[PBEsol] B20 CoGe, -0.75% biaxial strain in the (111) plane: strain energy per atom = 1.591 meV per atom, average in-plane normal stress (+ tensile, − compressive) = -2.641 GPa